DFT results

Task: estimate the LC-ωPBE-D3(BJ)/SMD//B3LYP-D4 result for the aqueous cleavage of the Si-N bond of Si(OH)3-NH2 (a cluster model of silicon nitride) by acid hydrolysis with H3O⁺ (4 further explicit waters, etchant at 1 mol/L, associative path) (remark: this method missed its lab check; ωB97M-V's Si-N barriers are far below those from measured etch rates).
Answer: free energy of activation ΔG_act (25 °C, max. rise from reactants or any prior minimum) 30.3 kJ/mol and log10 k (Eyring, per bond, k in s⁻¹, 25 °C, 1 M etchant) 7.5

Q: What does PBEsol on HSE06 geometries give for a C substitutional on O (C_{O}) in sapphire (alumina) (charge 0, spin 1, about C2 symmetry)?
A: The combined contribution of all aluminum atoms to the net spin magnetisation is 0.21 electrons, the combined contribution of all carbon atoms to the net spin magnetisation is 1.35 electrons and the combined contribution of all oxygen atoms to the net spin magnetisation is 0.44 electrons.

Q: What does RPBE//rev-vdW-DF2 give for the surface reaction CH3OH_ads → CH3_ads + OH_ads on NbSi2(10-12), Si termination (remark: a structure isn't fully relaxed; a lower path, on which other bonds change too, may exist)?
A: The transition-state energy relative to the adsorbed reactant is 0.96 eV and the saddle-point energy with respect to the gaseous reactant is 0.89 eV.

Task: estimate the RPBE ΔSCF on r²SCAN+rVV10 geometries result for a C atom (bonded to 2 H and 2 C; one of 2 alike) of intact adsorbed tricarbonyl(1,3-cyclohexadiene)ruthenium on bare, unpassivated (100) TiN (coverage 0.86 per nm²) (remark: not checked against measurements; the hole is probably overscreened in this small cell; a charge-transfer final state, so the main line may lie higher).
Answer: core-level C 1s binding-energy shift (relative to C bonded to 2 H and 2 C in gaseous Ru(chd)(CO)3, after adding the adsorbate-free surface's work function) -2.26 eV

Task: estimate the PBEsol result for Ta substituting for Co at the Σ11 (113)[1-10] symmetric tilt grain boundary in fluorite CoSi2 (1.07 solute atoms per nm²) (remark: not checked against measurements).
Answer: E_seg at the most stable site vs. the same site type in bulk CoSi2 (negative if bound) -2.23 eV

Q: What does HSE06 give for V_N defect in the interface region of Si3N4 on Si(111) (3.6 Å into the amorphous Si3N4 from interface 2, at a site bonded to 3 Si) (remark: one site in one model; its rebonding leaves an atom further out short of a bond)?
A: The net spin moment, q = +1 is 0.00 μB and the nearest Si–Si spacing across the vacancy for q = +1 is 2.54 Å.

Task: estimate the PBE0-D3(BJ)//ωB97X-D3(BJ) result for gaseous Zn(acac) (name: (acetylacetonato)zinc) (remark: not checked against measurements).
Answer: IP_vert 7.42 eV, adiabatic ionisation potential (AIP) 6.82 eV, vertical electron affinity 0.73 eV, EA_adiab 1.31 eV and first VDE of the corresponding monoanion 2.28 eV

Q: What does HSE06 on r²SCAN+rVV10 geometries give for Sr-doped, O-deficient tetragonal ZrO2 (P42/nmc) with Sr on 3.12% of cation sites and compensating vacancies on 1.56% of O sites (clamped to the polar phase's (111) plane at 0% biaxial strain, in its own lowest orientation, one quasi-random Zr31SrO63 cell) (remark: the same calculation in r2SCAN+rVV10 missed its lab check)?
A: The energy relative to the polar o-phase (Pca2_1) film is 22.2 meV per formula unit.

Task: estimate the r²SCAN+rVV10 result for N2O adsorbed on Mo(110)-(2×1)-O with 0.5 ML O in threefold hollows (coverage 0.89 per nm², intact) (remark: at best metastable, as a reacted form is lower in r2SCAN+rVV10).
Answer: deformation energy of the surface 0.81 eV, E_def(adsorbate) 3.61 eV, interaction energy of the deformed adsorbate and surface -5.52 eV, nonlocal dispersion component of E_ads -0.32 eV, zero-point vibrational energy difference upon adsorption 0.01 eV and highest harmonic vibrational frequency of the adsorbate 1103 1/cm

Q: What does ωB97M-V//ωB97X-D3(BJ) give for the gas-phase In(CH3)3 + SiH2Cl2 ligand-exchange product complex before dissociation into In(CH3)2Cl and SiH2ClCH3 (singlet) (remark: not checked against measurements)?
A: The enthalpy minus the summed enthalpies of the isolated reactants, all at 298 K is -111.3 kJ/mol.

Q: What does harmonic transition-state theory on RPBE//rev-vdW-DF2 give for the reaction Me-amd* → CH3NC(CH3)NCH2* + H* on Al-terminated θ-CuAl2(001) (Me-amd: N,N'-dimethylacetamidinate)?
A: The log10(k_1/s⁻¹), forward step, T = 200 °C is -2.0, the log10(k_1/s⁻¹), forward step, T = 300 °C is 0.4, the log10(k_1/s⁻¹), forward step, T = 400 °C is 2.1 and the log10(k_rev/s⁻¹) at 300 °C, per site at unit coverages is 2.5.

Task: estimate the rev-vdW-DF2//r²SCAN+rVV10 result for the etch step *CoCl + *Cl → CoCl2(g) (the Co is an adatom, and takes Cl from the terrace) on Co(0001) bearing 1.2 terrace Cl per nm² (0.84 nm² cell) (remark: not checked against measurements; a higher saddle may lie on the way; the open-shell product is less sure).
Answer: overall energy barrier, desorption included (largest energy rise from any state to any later state) 3.30 eV

Task: estimate the PBE0-D3(BJ)//ωB97X-D3(BJ) result for gaseous CoO(OH)2 (name: dihydroxooxocobalt) (remark: not checked against measurements; the double hybrid and the other functionals disagree).
Answer: IP_vert 10.44 eV

Q: What does HSE06 give for a P–vacancy defect pair (P_{Si}–V_{Si}) in 4H-silicon carbide (4H polytype, charge -1, spin 1, on the hexagonal site of Si and the quasi-cubic site of Si, about Cs symmetry) (remark: such values missed their lab check; not corrected for spin contamination)?
A: The electron spin dipole-dipole part of the fine-structure parameter D is 1919 MHz and the magnitude of the transverse zero-field splitting from dipolar spin-spin coupling alone is 334 MHz.

Task: estimate the r²SCAN on r²SCAN+rVV10 geometries result for a C atom (bonded to 3 H and C) of intact adsorbed BuOH on clean Cu(111) surface (coverage 1.14 per nm²) (remark: the hole is probably overscreened in this small cell).
Answer: Q_Bader of C (final state, incl. core-hole charge) -1.12 e and extra electrons in the adsorbate's Bader volumes with the core hole relative to the ground state (overestimate of charge transfer) 0.29

Task: estimate the one-shot HSE06 on r²SCAN+rVV10 orbitals and geometries result for an unsupported (010) nanosheet comprising 6 cationic layers of orthorhombic Pca21-HfO2 (polar axis c, at -3% biaxial strain, bare) (remark: not checked against measurements; the k-mesh can miss a band edge).
Answer: electron affinity from the bulk CBM, averaged over both surfaces 2.54 eV